Computed values

| formula | case | theory | remark | Bader charge on the reacting Si atom in the transition state [e] | Bader charge on the reacting O atom in the transition state [e] | Bader charge on the reacting Mo atom in the transition state [e] | Bader charge on the reacting N atom in the transition state [e] |
|---|---|---|---|---|---|---|---|
| amorphous SiO2 with 4.1 OH per nm² | reaction [C2H3O2]* + Mo(NtBu)2(NMe2)2 → NMe2* + [C2H3O2]Mo(NtBu)2(NMe2) (Mo(NtBu)2(NMe2)2 = bis(tert-butylimido)bis(dimethylamido)molybdenum) at a full inhibitor layer of acetic acid (bound by AcOH + OH* → C2H3O2* + H2O; 3.4 per nm²), less one molecule per cell,, 1.45 nm² cell | r2SCAN+rVV10 | an unconfirmed saddle; one patch of a glass that a learned potential made; the slab has a lower form | 3.27 | -1.33 | 2.28 | -1.43 |